According to transition-state theory on optB88-vdW//r2SCAN+rVV10, pentakis(dimethylamido)tantalum adsorbed on a full inhibitor layer of bis(dimethylamino)dimethylsilane (bound by SiMe2(NMe2)2 + H* → SiC4H12N* + C2H7N; 2.1 per nm²), less one molecule per cell, on OH-terminated amorphous SiO2 (4.1 OH nm⁻²) (cell footprint 1.45 nm², gas pressure set to 10 Pa) (remark: not checked against measurements; one patch of a glass that a learned potential made; the reference layer relaxed to a lower form; the slab has a lower form; with estimated vibrations) has a log10(θ) at adsorption-desorption equilibrium for the intact molecule, 250 °C, reactions ignored of -5.0. At the transition-state theory on optB88-vdW//r2SCAN+rVV10 level, MoO2Cl2 adsorbed on Si(100)-(2×1) surface with one OH and one H per dimer and all OH groups aligned on one side of the row (cell footprint 1.18 nm², gas pressure set to 10 Pa) (remark: not checked against measurements) shows a log10(θ) at adsorption-desorption equilibrium for the intact molecule, 250 °C, reactions ignored of -5.5. At the transition-state theory on rev-vdW-DF2//r2SCAN+rVV10 level, trichloro(propyl)silane adsorbed on OH-terminated amorphous Al2O3 (7.2 OH nm⁻²) (cell footprint 1.11 nm², gas pressure set to 10 Pa) (remark: not checked against measurements; includes a surface proton's move; one patch of a glass that a learned potential made; the slab has a lower form) shows a log10(θ) at adsorption-desorption equilibrium for the intact molecule, 250 °C, reactions ignored of -9.2. At the transition-state theory on r2SCAN+rVV10 level, MoCl5 adsorbed on a full inhibitor layer of (dimethylamino)trimethylsilane (bound by SiMe3(NMe2) + H* → SiC3H9* + C2H7N; 3.0 per nm²), less one molecule per cell, on hydroxylated m-ZrO2(-111) with 4.5 bridging OH/nm² (cell footprint 1.33 nm², gas pressure set to 10 Pa) (remark: not checked against measurements; with estimated vibrations) shows a log10(θ) at adsorption-desorption equilibrium for the intact molecule, 400 °C, reactions ignored of -0.3. At the transition-state theory on r2SCAN+rVV10 level, bis(ethylcyclopentadienyl)ruthenium adsorbed on a full inhibitor layer of CF3COOH (bound by CF3COOH → C2O2F3* + ½ H2; 5.6 per nm²) on bare TiN(100) slab (cell footprint 1.78 nm², gas pressure set to 10 Pa) (remark: not checked against measurements; with estimated vibrations) shows a log10(θ) at adsorption-desorption equilibrium for the intact molecule, 250 °C, reactions ignored of -8.1. According to transition-state theory on r2SCAN+rVV10, isopropanol adsorbed on OH-terminated amorphous HfO2 (6.7 OH nm⁻²) (cell footprint 1.19 nm², gas pressure set to 10 Pa) (remark: not checked against measurements; one patch of a glass that a learned potential made) has a log10(θ) at adsorption-desorption equilibrium for the intact molecule, 250 °C, reactions ignored of -1.8. According to transition-state theory on optB88-vdW//r2SCAN+rVV10, MoCl5 adsorbed on a full inhibitor layer of butylphosphonic acid (bound by BuPO3H2 → PC4H10O3* + ½ H2; 5.4 per nm²), less one molecule per cell, on bare Cu(111) surface (cell footprint 1.48 nm², gas pressure set to 10 Pa) (remark: not checked against measurements; each molecule is taken to wait as the bound ion; the adsorbed precursor is ionized, so this holds only at about one per cell; the reference layer relaxed to a lower form; with estimated vibrations) has a log10(θ) at adsorption-desorption equilibrium for the intact molecule, 400 °C, reactions ignored of -4.8. At the transition-state theory on rev-vdW-DF2//r2SCAN+rVV10 level, bis(ethylcyclopentadienyl)ruthenium adsorbed on a full inhibitor layer of 1,2,4-triazole (bound by triazole + NH2* → C2H2N3* + NH3; 3.4 per nm²) on amorphous Si3N4 with 4.3×10¹⁴ cm⁻² NH2 and 4.3×10¹⁴ cm⁻² NH (cell footprint 1.16 nm², gas pressure set to 10 Pa) (remark: not checked against measurements; one patch of a glass that a learned potential made; the slab has a lower form; with estimated vibrations) shows a log10(θ) at adsorption-desorption equilibrium for the intact molecule, 250 °C, reactions ignored of -7.5. At the transition-state theory on r2SCAN+rVV10 level, chlorotrimethylsilane adsorbed on bare W(110) surface (cell footprint 1.13 nm², gas pressure set to 10 Pa) shows a log10(θ) at adsorption-desorption equilibrium for the intact molecule, 250 °C, reactions ignored of -4.8. At the transition-state theory on rev-vdW-DF2//r2SCAN+rVV10 level, HfCl4 adsorbed on a full inhibitor layer of 3-hexyne (bound by hexyne → C6H9* + ½ H2; 3.4 per nm²) on bare Co(0001) surface (cell footprint 1.47 nm², gas pressure set to 10 Pa) (remark: not checked against measurements; with estimated vibrations) shows a log10(θ) at adsorption-desorption equilibrium for the intact molecule, 250 °C, reactions ignored of -10.0. According to transition-state theory on optB88-vdW//r2SCAN+rVV10, tetrakis(dimethylamido)hafnium adsorbed on a full inhibitor layer of ethanol (bound by EtOH → C2H5O* + ½ H2; 5.9 per nm²) on bare Mo(110) (1.54 nm² cell, gas at 10 Pa) (remark: not checked against measurements; with estimated vibrations) has a log10(θ) at adsorption-desorption equilibrium for the intact molecule, 250 °C, reactions ignored of -7.7. At the transition-state theory on HSE06-D3(BJ)//r2SCAN+rVV10 level, tetrakis(dimethylamido)molybdenum adsorbed on Cu2O(100) with 5.6×10¹⁴ cm⁻² bridging OH (copper native oxide model) (cell footprint 1.43 nm², gas pressure set to 10 Pa) (remark: not checked against measurements) shows a log10(θ) at adsorption-desorption equilibrium for the intact molecule, 250 °C, reactions ignored of -2.7. At the transition-state theory on r2SCAN+rVV10 level, (dimethylamino)dimethyl(octyl)silane adsorbed on bare Ru(0001) (1.57 nm² cell, gas at 10 Pa) (remark: crowded by its periodic images) shows a log10(θ) at adsorption-desorption equilibrium for the intact molecule, 250 °C, reactions ignored of 0.0. At the transition-state theory on optB88-vdW//r2SCAN+rVV10 level, aniline adsorbed on OH-terminated amorphous Ta2O5 (4.7 OH nm⁻²) (cell footprint 1.27 nm², gas pressure set to 10 Pa) (remark: not checked against measurements; one patch of a glass that a learned potential made; the slab has a lower form) shows a log10(θ) at adsorption-desorption equilibrium for the intact molecule, 250 °C, reactions ignored of -0.2.